First-principles data

At the DFT (PBEsol) level, Ba2N2F (No. 15) shows a volume of 19.1 Å³/atom.
According to GW (G₀W₀@HSE06), H2HgNCl (No. 51) (ε_[010] = -1%, uniaxial) has a calculated smallest direct gap of 5.250 eV.
At the DFT (LDA) level, AuIn (No. 141) shows a volume of 19.1 Å³/atom.
According to DFT (r2SCAN), Ba2TiFeO6 (No. 225) (remark: doubtful) has a lowest optical phonon at the zone centre (negative if imaginary) of -66.61 cm⁻¹.
At the PET-OMat-S (machine-learned potential) level, BiSe2 (No. 72) (remark: doubtful) shows a volume of 29.3 Å³/atom.
According to PET-OMat-S+D3(BJ) (machine-learned potential), Co4P4SeS3 (R3) has a volume of 13.1 Å³/atom.
At the DFT (r2SCAN) level, Ta2VCN2 (Cm) shows an electron-phonon coupling constant λ of 0.434 and an electrons' mean free path at 300 K of 3.560 nm.
At the MACE-MPA-0+D3(BJ) (machine-learned potential) level, In2Se2S (No. 8) shows a lowest optical phonon at the zone centre (negative if imaginary) of 24.97 cm⁻¹.
According to DFT (r2SCAN), BaCu2GeS3Se (No. 1) has a mean electron effective mass of 0.47 m_e.
At the DFT (r2SCAN) level, LaAlO3 (No. 74) shows a highest zone-centre vibration of the computed cell of 767.2 cm⁻¹.
According to DFT (LDA), ZrOsIrAl (No. 216) (remark: doubtful: the gap is so narrow that the bands may be inverted) has a mean electron effective mass of 0.34 m_e.
At the hybrid DFT (HSE06) level, VAlO3 (No. 148) shows a net magnetic moment of 0.40 μB/atom.
According to DFT (r2SCAN), MgAu2SiSe4 (No. 121) has a volume of 24.8 Å³/atom.
According to hybrid DFT (HSE06), InZn2Sn (No. 225) has a formation energy of 0.18 eV/atom.
According to MACE-MPA-0 (machine-learned potential), Ta2TiNi6Al3 (No. 71) has a bulk modulus of 179 GPa.
At the r2SCAN+D4 level, Ba2SrIn2 (No. 164) shows a density of states within about 0.2 eV of the Fermi level of 0.640 states/eV per atom.
According to Stillinger-Weber (force field), Cd7HgSe8 (No. 156) has a volume of 27.7 Å³/atom.
At the DFT (PBEsol) level, In4AlAsP4 (No. 160) shows a hole mass (harmonic mean over directions) of 0.138 m_e, a shear modulus (Hill average) of 32.86 GPa, a Young's modulus (Hill average) of 84.82 GPa, an elastic constant C11 of 117.8 GPa and an elastic constant C12 of 45.40 GPa.
At the hybrid DFT (HSE06) level, chalcopyrite-type CuPN2 shows a calculated band gap of 3.31 eV.
According to DFT (r2SCAN), Ga8As7Sb (No. 115) (in the In8As7Sb lattice) has a mean distance to the nearest neighbour of 2.646 Å and a mean distance from the Ga site to its 4 nearest neighbours of 2.671 Å.
According to HSE12s, Cu3Al (No. 166) has a calculated band gap of 0.00 eV.
At the DFT (r2SCAN) level, LaRuRhAs2 (No. 119) (in the CaRuRhAs2 lattice) shows a density of states within about 0.2 eV of the Fermi level of 0.492 states/eV per atom, a Drude plasma energy (mean over directions) of 3.659 eV, a Drude plasma energy (in the basal plane) of 3.507 eV, a Drude plasma energy (along c) of 3.946 eV, a resistivity times mean free path, ρλ (mean over directions) of 18.85 10⁻¹⁶ Ω m² and a resistivity times mean free path, ρλ (in the basal plane) of 19.62 10⁻¹⁶ Ω m².
According to DFT (r2SCAN), Hf3TaPd2Sb6 (No. 42) has a volume of 21.7 Å³/atom.
At the hybrid DFT (HSE06) level, Ba3La (No. 123) (remark: doubtful) shows a density of states within about 0.2 eV of the Fermi level of 0.903 states/eV per atom.
At the r2SCAN+SOC level, HfNb2N (No. 129) shows a density of states within about 0.2 eV of the Fermi level of 0.741 states/eV per atom.
At the r2SCAN+D3(BJ) level, NOF (No. 19) (P = 4.5 GPa) (remark: doubtful: the cells may differ in a second way, such as a distortion that only some of them made, so their differences needn't come from the stated change) shows a lowest optical phonon at the zone centre (negative if imaginary) of 55.46 cm⁻¹.
At the PBE0 level, K3H2F (P-3m1) shows a calculated smallest direct gap of 5.883 eV.
According to hybrid DFT (HSE06), Ag10InSn (No. 12) (+1.5% biaxial strain parallel to (001)) has a calculated band gap of 0.00 eV.
According to B3PW91, AgCuHgSiS4 (No. 82) has a volume of 21.1 Å³/atom.
According to evGW0@r2SCAN, LaGeN2F (No. 63) (ε_[100] = -2.4%, uniaxial) has a calculated band gap of 3.01 eV.
According to DFT (r2SCAN), In3P2As (No. 44) has a hole mass (harmonic mean over directions) of 0.130 m_e.
At the DFT (PBEsol) level, CoRhIn2O8 (No. 2) shows a net magnetic moment of 0.15 μB/atom.